DFT results

Compound	Symmetry	Case	Functional	Result
MoWSe2Te2	No. 156	Cl_{Se} center (next to 3 Mo), 1 in 8	rev-vdW-DF2	unit-cell parameter a 3.410 Å; c-axis length 13.57 Å; average distance from the dopant site to its 3 nearest neighbors 2.523 Å; atomic volume change ΔΩ/Ω0 -0.594 %
CuZrSiAs	No. 129	Ta_{Zr} center, 1 in 8	PBE	unit-cell parameter a 3.657 Å; c-axis length 9.696 Å; average distance from the dopant site to its 8 nearest neighbors 2.733 Å; atomic volume change ΔΩ/Ω0 -0.805 %